Computed values

BaSbAs$_{2}$ (C2/m) | HSEsol | DOS near E$_{F}$ (about ±0.4 eV): 0.057 states/eV per atom
VIr$_{3}$In$_{2}$ (P4/mmm), (110) surface, slab thickness = 8.2 Å | SevenNet-0 (machine-learned potential) | E$_{surf}$: 1.25 J m⁻²
L12 USn$_{3}$, (111) surface, slab thickness = 10.5 Å | PBEsol (remark: not the ground state; doubtful) | net spin moment: 0.03 μB/atom
C38-type manganese aluminum germanide, neutral Al-on-Ge antisite defect, 24-atom supercell | PBEsol | DOS near E$_{F}$ (about ±0.4 eV): 0.521 states/eV per atom | spin polarization around the Fermi energy: -34.54 % | total spin magnetic moment of the cell: 14.65 μ_B | maximum atom-resolved spin moment: 1.891 μ_B
ordered AgAlS$_{1.5}$Te$_{0.5}$ (C2), As at the S position (site 1 of 2), 1 out of 12 | r2SCAN | theoretical largest energy gap near the Fermi level: 1.366 eV | theoretical E$_{gap}$ (HOMO-LUMO): 0.000 eV
Sc$_{5}$Ru$_{4}$Rh (P4/mmm), (110) surface, slab thickness = 6.7 Å | HSE06 | theoretical energy gap: 0.00 eV
BaReF$_{6}$ (R$\bar{3}$m), (11$\bar{2}$0) surface, slab thickness = 11.2 Å | PBEsol | electron affinity (EA): 4.24 eV
Ir$_{2}$CuPd (F222) | r2SCAN+SOC | DOS near E$_{F}$ (about ±0.4 eV): 0.833 states/eV per atom
Ir2Ni10Cu3Au (Pmmm) | PBEsol | DOS near E$_{F}$ (about ±0.4 eV): 1.560 states/eV per atom | excess enthalpy over a mechanical mixture of Immm IrNi$_{5}$Cu$_{2}$ and Immm IrNi$_{5}$Au$_{2}$: 6.518 meV/atom
MgSnP, thin (10$\bar{1}$1)-oriented layer, with a thickness of about 8 Å, orientation given in the ordered crystal's own axes | HSE06 | DOS near E$_{F}$ (about ±0.2 eV): 0.339 states/eV per atom
AuGaSe2 (P42/m) | HSEsol | theoretical energy gap: 3.34 eV
Ni$_{3}$PtCu$_{12}$ (Im$\bar{3}$m) | PBEsol | formation energy: -0.02 eV atom⁻¹
AuCu$_{2}$ (I4/mmm), (110) surface, slab thickness = 10.8 Å | HISS+SOC | DOS near E$_{F}$ (about ±0.2 eV): 0.232 states/eV per atom
BaPb2C2O6F2 (R-3m), In substituting for Pb, 1 in 8 | r2SCAN+D3(BJ) | substitutional energy: 1.04 eV
beta-Ti3Au (Pm-3n) | HSE06 | DOS near E$_{F}$ (about ±0.4 eV): 0.665 states/eV per atom
CoNiAl$_{3}$ (P3m1) | r2SCAN | DOS near E$_{F}$ (about ±0.4 eV): 0.535 states/eV per atom | excess enthalpy over a mechanical mixture of P$\bar{3}$m1 Co$_{2}$Al$_{3}$ and P$\bar{3}$m1 Ni$_{2}$Al$_{3}$: -3.211 meV/atom
IrAl$_{2}$ (P$\bar{6}$2m), (10$\bar{1}$0) surface, slab thickness = 18.4 Å | PBEsol | theoretical energy gap: 0.00 eV
ordered In$_{0.25}$Ga$_{0.75}$Se$_{0.5}$S$_{0.5}$ (P$\bar{3}$m1), Ge at the Ga position (next to 1 Ga and 3 Se), 1 out of 18 | r2SCAN+D3(BJ) | substitutional energy: 2.01 eV
InGaSe2 (Pmma), sheet, 2 layers | HSE12s | electron affinity (EA): 4.03 eV
W$_{2}$Si (Fddd), (010) surface, slab thickness = 8.4 Å | r2SCAN+SOC | DOS near E$_{F}$ (about ±0.2 eV): 0.651 states/eV per atom
Sr$_{6}$AgIn (C2/m), neutral Sr vacancy (13-fold site), pure-element reservoirs, 32-atom supercell | optB88-vdW (remark: doubtful: it includes the strain energy of another functional's geometry) | energy of formation: 1.59 eV
Cd$_{5}$HgSbSe$_{5}$ (R3), dopants on mutually distant sites | HSE06 (remark: doubtful: it includes the strain energy of another functional's geometry) | E$_{int}$ of the pair (< 0 for attraction): -0.011 eV
CaIn$_{6}$Sn (P4/mmm) | HSE06 (remark: doubtful) | DOS near E$_{F}$ (about ±0.4 eV): 0.378 states/eV per atom
Ca3Ga4Si2, (110) film, about 8 Å thick (on the ordered crystal's own axes), with Y for the outermost Ca | LDA | DOS near E$_{F}$ (about ±0.2 eV): 0.376 states/eV per atom